Computed values

Within ωB97M-V//ωB97X-D3(BJ), gaseous GaMe(AsH3) (name: (arsine)(methyl)gallium) is found to have a change in cation energy upon geometry optimization from the neutral structure of -0.44 eV.
Within ωB97M-V//ωB97X-D3(BJ), gaseous Cu(acac)(CNMe) (name: (acetylacetonato)(methyl isocyanide)copper) is found to have a change in cation energy upon geometry optimization from the neutral structure of -0.53 eV.
Within ωB97M-V//ωB97X-D3(BJ), gaseous RhS (name: rhodium monosulfide) is found to have a change in cation energy upon geometry optimization from the neutral structure of -0.05 eV and an anion relaxation energy (E_relaxed − E_neutral geometry) of -0.02 eV.
Within ωB97M-V//ωB97X-D3(BJ), gaseous SbCl2Br (name: bromodichloroantimony) is found to have a change in cation energy upon geometry optimization from the neutral structure of -0.29 eV and an anion relaxation energy (E_relaxed − E_neutral geometry) of -1.53 eV.
gaseous TeF5 (name: tellurium pentafluoride) was studied in ωB97M-V//ωB97X-D3(BJ), where its change in cation energy upon geometry optimization from the neutral structure equals -1.28 eV and its anion relaxation energy (E_relaxed − E_neutral geometry) equals -1.02 eV.
Within ωB97M-V//ωB97X-D3(BJ), gaseous MnBr(CO)5 (name: bromopentacarbonylmanganese) (remark: a ground state's spin is unsure) is found to have a change in cation energy upon geometry optimization from the neutral structure of -0.42 eV.
Within ωB97M-V//ωB97X-D3(BJ), gaseous Cu(nacnac)(NH3) (name: ammine(N,N'-dimethyl-2,4-pentanediiminato)copper) is found to have a change in cation energy upon geometry optimization from the neutral structure of -0.11 eV.
Within ωB97M-V//ωB97X-D3(BJ), gaseous LaCl3(OMe2) (name: trichloro(dimethyl ether)lanthanum) is found to have a change in cation energy upon geometry optimization from the neutral structure of -1.20 eV.
gaseous GaBr3 (name: gallium tribromide) was studied in ωB97M-V//ωB97X-D3(BJ), where its change in cation energy upon geometry optimization from the neutral structure equals -0.63 eV and its anion relaxation energy (E_relaxed − E_neutral geometry) equals -1.30 eV.
Within ωB97M-V//ωB97X-D3(BJ), gaseous Ge(vinyl) (name: vinylgermanium) is found to have a change in cation energy upon geometry optimization from the neutral structure of -0.16 eV and an anion relaxation energy (E_relaxed − E_neutral geometry) of -0.12 eV.
Within ωB97M-V//ωB97X-D3(BJ), gaseous PdOF (name: fluorooxopalladium) is found to have a change in cation energy upon geometry optimization from the neutral structure of -0.11 eV and an anion relaxation energy (E_relaxed − E_neutral geometry) of -0.07 eV.
gaseous FeOCl (name: chlorooxoiron) was studied in ωB97M-V//ωB97X-D3(BJ) (remark: a ground state's spin is unsure; spin-contaminated), where its change in cation energy upon geometry optimization from the neutral structure equals -0.47 eV.